Q: What does HSE06 give for a Si interstitial in ordered Mg0.25Zn0.75Se (space group P-43m) (chemically ordered alloy)?
A: The d_min(Si–Se), q = +2 is 2.46 Å, the d_min(Si–Se), q = +1 is 2.36 Å and the d_min(Si–Zn), q = 0 is 2.29 Å.